Calculated properties

Compound & System & Theory & Remark & Binding energy of occupied level 5, counted from the highest, with levels of like energy grouped [eV] \\
\hline
gaseous BH3(AsH3) & name: (arsine)trihydridoboron & G0W0@ωB97X-D3(BJ)//ωB97X-D3(BJ) & not checked against measurements & 22.3 \\